First-principles data

Task: estimate the DFT (r2SCAN) result for B at the Σ3 symmetric tilt boundary with (111) boundary plane and [1-10] tilt axis in fcc Rh (most stable interstitial site, one solute atom per 0.75 nm²) (remark: this method missed its lab check).
Answer: segregation energy from an interstitial site in bulk Rh (negative if bound) 0.01 eV